RbOs$_{2}$O$_{6}$ [Fd$\bar{3}$m, No. 227] by PBEsol → calculated bandgap 0.0 eV; vs experiment: band gap = 0 eV (a metal, no gap)
Sc2TiO5 [Cmc21] by r2SCANh → calculated bandgap 4.7 eV
YCrB$_{4}$ [Pbam, No. 55], temperature: 198, mass of: B, mass: 70.0 by Boltzmann equation in r2SCAN, with B's mass set to 70 (remark: without scattering by electrons or spins) → phonon thermal conductivity along the b axis at T = 198 K from r²SCAN Boltzmann transport calculations with the mass of one atomic species modified 32.59 W/(m·K), c-axis lattice thermal conductivity at 198 K from the Boltzmann transport equation in r2SCAN with the atomic mass of one element altered 31.88 W/(m·K)
ordered CdTe$_{0.5}$S$_{0.5}$(11$\bar{2}$0) surface [R3m, No. 160] by r2SCAN+rVV10 → E$_{surf}$ 0.3 J m-2
aluminate sodalite Ca$_{4}$Al$_{6}$O$_{12}$S by r2SCAN+rVV10 → enthalpy of formation -3.3 eV per atom
La2Ir5B4 [Fmmm] by Meep, on r2SCAN → contrast of the reticle's dense line/space pattern 96.9 %, mask-induced best-focus difference between two pitches 5.6 nm
Nb$_{3}$Zn$_{3}$N [Fd$\bar{3}$m, No. 227] by r2SCAN → enthalpy of formation -0.6 eV per atom
RhPt$_{3}$Sb$_{8}$ [P2/m, No. 10] by r2SCAN+rVV10 → total magnetic moment per atom 0.0 μB per atom